DFT results

RuNb2(11-20) surface (P-3m1, trigonal), 6.7 Å film by MS-PBEl (remark: doubtful) -> density of states within about 0.2 eV of the Fermi energy 0.863 states/eV per atom
Sc2InN (Cmcm), (001) surface, 4.5 Å film by DFT (r2SCAN) -> density of states within about 0.2 eV of the Fermi energy 0.553 states/eV per atom
MnRh2Ga (Fm-3m) by DFT-LDA -> density of states within about 0.2 eV of the Fermi energy 0.669 states/eV per atom, Fermi-surface average of vF 2.143 10⁵ m/s, spin polarization around the Fermi energy 85.37 %, largest single-site spin moment (m_max) 3.473 μ_B
Rh5RuY6(010) surface (Cmmm, orthorhombic), 14.3 Å film by r2SCAN+SOC -> density of states within about 0.2 eV of the Fermi energy 0.556 states/eV per atom